Computed values

When Ge-on-Hf substitutional defect near the amorphous HfO<sub>2</sub>/amorphous SiO<sub>2</sub> heterointerface (at a depth of 0.1 Å in amorphous HfO<sub>2</sub> from interface 2, 7-fold coordinated by O) is calculated with TASK (remark: one site in one model; a metastable level in HSE06; the glass itself may hold the carrier; includes a wider rearrangement of the stack; involves a charge at which the stack's own anions bond to each other; not converged with the cell's size; the same calculation in HSE06 missed its lab check), the transition level above valence band of amorphous HfO2 (+2/+1) is 0.77 eV.

We ran G0W0@ωB97X-D3(BJ)//ωB97X-D3(BJ) on gaseous In(hfac) (name: (hexafluoroacetylacetonato)indium) (remark: not checked against measurements) and found that its binding energy of occupied level 20 (counted from the highest, with levels of like energy grouped) is 23.8 eV, its binding energy of occupied level 21 (counted from the highest, with levels of like energy grouped) is 24.5 eV, its binding energy of occupied level 22 (counted from the highest, with levels of like energy grouped) is 24.8 eV, its binding energy of occupied level 23 (counted from the highest, with levels of like energy grouped) is 24.9 eV, its binding energy of occupied level 24 (counted from the highest, with levels of like energy grouped) is 25.6 eV and its binding energy of occupied level 25 (counted from the highest, with levels of like energy grouped) is 32.6 eV.

We ran CCSD(T)//ωB97X-D3(BJ) on the gas-phase dissociative ionization e⁻ + Te(NEt2)(OH) → Te(OH) + NEt2⁺ (rearranged) + 2 e⁻ (remark: not checked against measurements) and found that its thermochemical threshold energy at 0 K is 7.16 eV.

We ran r²SCAN on bulk diffusion of W in Cu (remark: this method missed its lab check) and found that its migration barrier of the pair of substitutional W and a vacancy on Cu sites is 1.15 eV.

We ran RPBE on rescaled rev-vdW-DF2 geometries on Pd in place of one Pt atom 4.0 Å below the Si-terminated PtSi(011) surface (axes b < a < c) (remark: the same calculation in rev-vdW-DF2 missed its lab check on pure metals) and found that its substitution energy (Pd taken from solid Pd, Pt returned to solid Pt) is 0.22 eV.

When an In atom (with a share of the trapped electrons; neighbours O at 2.09, 2.22, 2.28 and 2.32 Å; nearest metal In at 2.69 Å; 5.01 Å from the defect) at interstitial H (charge -1; as a hydroxyl; nearest metals Ga at 2.4 Å, Ga at 2.6 Å, In at 2.7 Å, Ga at 2.9 Å and In at 2.9 Å) in amorphous indium-gallium oxide (1:2 In:Ga) is calculated with r2SCAN ΔSCF (remark: not checked against measurements; a learned potential made the glass; metals trap two of the electrons, and in HSE06 such forms are almost never as stable as charge +1; includes a lasting rearrangement of the glass; without the cell's charged background, about 0.2 eV higher per unit of positive charge), the core-level In 3d binding-energy shift (relative to its element's mean in the defect-free film) is -0.31 eV.

We ran LAK on r2SCAN geometries on an H atom (neighbours Zn at 1.72 Å (which has 3 O), Zn at 1.75 Å (3 O); nearest O at 2.71 and 2.80 Å) at an O vacancy holding two H (charge 0; as two H on metals; the missing O was bonded to 1 Ga and 3 Zn; nearest metals Zn at 1.7 Å, Zn at 2.0 Å, Ga at 2.3 Å, Zn at 2.9 Å and Ga at 3.2 Å) in amorphous 1:3:2 indium-gallium-zinc oxide (remark: such values missed their lab check, which had only other elements; a learned potential made the glass) and found that its quadrupole coupling C_Q of ²H is -0.040 MHz and its field-gradient asymmetry η is 0.85.

We ran transition-state theory with Eckart tunneling on PW6B95-D3(BJ)//ωB97X-D3(BJ) on the gas-phase protolysis Pt(CH3)CpF2 + HF → PtCpF3 + CH4 (remark: the same calculation in ωB97M-V missed its lab check on rates) and found that its log10 of the rate constant in cm³ molecule⁻¹ s⁻¹ (100 °C, high-pressure limit) is -41.9, its log10 of the rate constant in cm³ molecule⁻¹ s⁻¹ (200 °C, high-pressure limit) is -35.7, its log10 of the rate constant in cm³ molecule⁻¹ s⁻¹ (300 °C, high-pressure limit) is -31.7 and its log10 of the rate constant in cm³ molecule⁻¹ s⁻¹ (400 °C, high-pressure limit) is -28.8.

When Cd at the Hf position (CdHf) in monoclinic HfO<sub>2</sub> (P2<sub>1</sub>/c, monoclinic) (charge -1, spin 1/2, about C1 symmetry, nucleus: O with 2 Hf at 2.08 to 2.13 Å, 1 O at 2.39 Å and 1 Cd at 2.46 Å, with the most spin) is calculated with HSE (remark: this charge is never the stable one), the net p spin on the atom (in its PAW sphere) is 0.592 electrons.

We ran PBEsol on HSE06 geometries on Re at the Al position (ReAl) in wurtzite AlN (P6<sub>3</sub>mc, hexagonal) (defect charge -1, electron spin 5/2, point symmetry close to C_3v) and found that its net spin on all the Al atoms is 0.60 electrons, its net spin on all the N atoms is 1.24 electrons and its net spin on all the Re atoms is 3.16 electrons.

We ran r2SCAN+rVV10//rev-vdW-DF2 on the dissociation of adsorbed CoH(PF<sub>3</sub>)<sub>4</sub> into adsorbed CoH(PF<sub>3</sub>)<sub>3</sub> and PF<sub>3</sub> on the Co/Si-terminated CoSi(100) surface bearing 2.6 N(CH<sub>3</sub>)<sub>2</sub> per nm² (supercell area of 1.56 nm²) (remark: the same calculation in rev-vdW-DF2 missed its lab check on clean surfaces' barriers; the energy of spin polarization is rev-vdW-DF2's; only an estimate, as no saddle converged; the slab's lower magnetic state isn't used) and found that its energy of the transition state relative to the gas-phase reactant is 0.30 eV.

We ran r2SCAN+rVV10 on a C atom (in C4H13N2OSi; bonded to 3 H and N; one of 4 alike) of the adsorbed product of the step O-SiH(NMe2)2* + H2O2 → O-Si(NMe2)2(OH)* + H2O (earlier: SiH(NMe2)3 binds at O-H and loses NMe2 as HNMe2) on α-cristobalite SiO<sub>2</sub>(101) surface with 4.9 single silanol groups per nm² (adsorbed at a surface density of 0.61 × 10¹⁴ per cm²) (remark: the product may have lower forms) and found that its shortest bond length C-H is 1.09 Å, its longest bond length C-H is 1.10 Å, its bond length C-N is 1.46 Å and its height above the adsorbate-free surface's top heavy atom is 2.4 Å.

We ran r²SCAN on Ga+Lu co-substituted AlN in the zinc blende structure (cation site fractions: Ga 4.17%, Lu 4.17%) (zero stress, one Al<sub>44</sub>Ga<sub>2</sub>Lu<sub>2</sub>N<sub>48</sub> special quasirandom structure (SQS)) (remark: not checked against measurements) and found that its lattice constant a is 4.407 Å.

When gaseous MnBr(CO) (name: bromo(carbonyl)manganese) is calculated with G0W0@ωB97X-D3(BJ)//ωB97X-D3(BJ) (remark: not checked against measurements), the binding energy of occupied level 1 (counted from the highest, with levels of like energy grouped) is 7.4 eV, the binding energy of occupied level 2 (counted from the highest, with levels of like energy grouped) is 9.8 eV, the binding energy of occupied level 3 (counted from the highest, with levels of like energy grouped) is 10.0 eV, the binding energy of occupied level 4 (counted from the highest, with levels of like energy grouped) is 10.3 eV, the binding energy of occupied level 5 (counted from the highest, with levels of like energy grouped) is 10.3 eV and the binding energy of occupied level 6 (counted from the highest, with levels of like energy grouped) is 10.4 eV.

We ran r²SCAN on an O atom (bonded to 1 Ga and 3 Zn; 2.76 Å from the defect) at an O vacancy holding two H (charge 0; as one H on metal and a hydroxyl; the missing O was bonded to 2 In and 1 Ga; nearest metals Ga at 1.9 Å, In at 2.3 Å, In at 2.5 Å, Zn at 3.2 Å and Zn at 3.8 Å) in amorphous In-Ga-Zn oxide (In:Ga:Zn = 5:1:6) (remark: not checked against measurements; a learned potential made the glass; it may ionize in a larger cell; with the core hole its sign may differ) and found that its initial-state O 1s binding-energy shift (relative to its element's mean in the defect-free film) is 0.75 eV and its initial-state O 1s binding-energy shift (relative to the same atom without the defect) is 0.00 eV.

When the etch reaction FeCl2(s) + 2 pyridine(g) → FeCl2(py)2(g) (py = pyridine) of bulk FeCl2 (C2/m) is calculated with r2SCAN+rVV10, the overall reaction energy per atom removed is -0.49 eV.

We ran rev-vdW-DF2//r2SCAN+rVV10 on the reaction Sn(CF3COO)4* → Sn vacancy + Sn(CF3COO)4(g) at a top Sn atom (originally bonded to 5 O and 1 F) on fluorinated rutile SnO<sub>2</sub>(110) slab with 9.3 surface F per nm² (1.29 nm² supercell) (remark: not checked against measurements; a state may be metastable; sensitive to the slab's thickness) and found that its desorption energy of the etch product is 2.44 eV.

We ran HSE on interstitial O near the interface of amorphous Al2O3 on amorphous In3GaZn2O8 (1.5 Å into the amorphous Al2O3 from interface 2, bonded to 2 O at charge +2, bonded to 2 Al + 1 Ga at charge -2) (remark: one site in one model; its depth differs with its charge; this method missed its lab check) and found that its isotropic O-17 hyperfine coupling of the atom with the most spin (charge state +1) is -48.8 MHz.

We ran optB88-vdW//rev-vdW-DF2 on SiH<sub>3</sub>SiH<sub>2</sub> adsorbed on Ru(0001) with an Cl precoverage of 5.9 nm⁻² (supercell area of 1.02 nm²) (remark: the same calculation in rev-vdW-DF2 missed its lab check on clean surfaces; an adsorbate has partly split) and found that its formation energy (against SiH4(g) and H2(g)) is -2.48 eV.

We ran r²SCAN on layered hexagonal (held flat) ZnO with Cd on 25% of the cation sites (clamped to the wurtzite phase's (0001) plane at 0% biaxial strain, one quasi-random Zn36Cd12O48 cell) (remark: not checked against measurements) and found that its energy relative to the wurtzite film is 226.7 meV per formula unit.

We ran ωB97X-D3(BJ) on the gas-phase addition Mo((CH3)3CN)2Cl2 + SiH4 → MoH(SiH3NC(CH3)3)((CH3)3CN)Cl2 and found that its Si-H distance (broken bond, in the product) is 3.52 Å, its Si-H Mayer bond order (broken bond, in the product) is 0.00, its Mo-H distance (new bond in the product) is 1.68 Å, its Mo-H Mayer bond order (new bond in the product) is 0.88, its Si-N distance (new bond in the product) is 1.76 Å and its Si-N Mayer bond order (new bond in the product) is 0.92.

We ran G0W0@ωB97X-D3(BJ)//ωB97X-D3(BJ) on gaseous Hf(NMe2)3(NSi2H6) (name: tris(dimethylamido)(disilylamido)hafnium) (remark: not checked against measurements) and found that its binding energy of occupied level 19 (counted from the highest, with levels of like energy grouped) is 22.8 eV, its binding energy of occupied level 20 (counted from the highest, with levels of like energy grouped) is 24.5 eV and its binding energy of occupied level 21 (counted from the highest, with levels of like energy grouped) is 27.0 eV.

We ran ωB97M-V//r2SCAN+rVV10 on N2O adsorbed on a free monolayer of WSe2 (coverage 0.66 per nm², intact) (remark: not checked against measurements) and found that its adsorption energy (negative if bound) is -0.20 eV.

When C<sub>2</sub>H<sub>6</sub>/Si(111):Cl, with each top-layer Si bonded to a single Cl (coverage 0.87 × 10¹⁴ cm⁻², molecular state) is calculated with RPBE-D3//r2SCAN+rVV10 (remark: not checked against measurements), the adsorption energy (negative if bound) is -0.17 eV.